First-principles data

| Crystal | Space group | Case | Functional | Vacuum work function [eV] |
|---|---|---|---|---|
| (11-20)-oriented La<sub>2</sub>PTe surface | R3m | 17.0 Å film | PBEsol | 2.84 |